Computed values

Compound & Case & Functional & Remark & Result \\
\hline
Pca2_1 ZrO2 (010) slab in vacuum (6 cation layers) & polar axis along c, in-plane lattice parameters relaxed, areas refer to the as-cut cell, clean surfaces & r²SCAN+rVV10 & not checked against measurements & mean cation Bader charge in cation layer 1 (counted from the surface, mean of both faces) 2.59 e; mean cation Bader charge in cation layer 2 (counted from the surface, mean of both faces) 2.67 e; mean cation Bader charge in cation layer 3 (counted from the surface, mean of both faces) 2.68 e \\
freestanding (110)-oriented tetragonal HfO2 (P42/nmc) thin film with a thickness of 6 cation layers & hkl for a 3.6 × 3.6 × 5.2 Å cell, 1 O_ads (peroxo) per 26 Å² cell per side & r²SCAN+rVV10 & not checked against measurements; it may have no barrier to the lower form; only metastable & mean cation Bader charge in cation layer 1 (counted from the surface, mean of both faces) 2.61 e; mean cation Bader charge in cation layer 2 (counted from the surface, mean of both faces) 2.67 e; mean cation Bader charge in cation layer 3 (counted from the surface, mean of both faces) 2.67 e \\
Pca2_1 Hf0.5Zr0.5O2 (001) slab in vacuum (6 cation layers) & P ∥ c, alternating Hf/Zr planes, 1×2 cell, 3 adsorbed F⁻ (+ face) and 3 O → F (− face) per 53 Å² & r²SCAN+rVV10 & not checked against measurements; it may have no barrier to the lower form; only metastable & mean cation Bader charge in cation layer 1 (counted from the polarization's positive face) 2.66 e; mean cation Bader charge in cation layer 2 (counted from the polarization's positive face) 2.67 e; mean cation Bader charge in cation layer 3 (counted from the polarization's positive face) 2.67 e; mean cation Bader charge in cation layer 4 (counted from the polarization's positive face) 2.67 e; mean cation Bader charge in cation layer 5 (counted from the polarization's positive face) 2.67 e; mean cation Bader charge in cation layer 6 (counted from the polarization's positive face) 2.66 e \\